DFT results

rev-vdW-DF2 predicts that the band of the antisymmetric C-H stretch of CH3 bonded to N (one mode per cell) at the reacting site after the step Si-H* + Hf(NEtMe)4 → Si-NEtMe* + HfH(NEtMe)3 on Si(100)-(2×1), with one H on each dimer atom (1.2 nm² cell) (remark: not checked against measurements; the product may have lower forms) has an infrared intensity I_⊥ (per cell, field perpendicular to the surface plane) of 2.8 km/mol.

PBEsol predicts that the band of the wag of CH2 bonded to two C (one mode per cell) at the reacting site after the step O-H* + Si(nPr)Cl3 → O-Si(nPr)Cl2* + HCl on amorphous SiO2 surface with 4.1 OH groups per nm² (1.5 nm² supercell) (remark: not checked against measurements; one small patch, and a learned potential made the glass; the product may have lower forms) has an infrared intensity I_⊥ (per cell, field perpendicular to the surface plane) of 1.2 km/mol.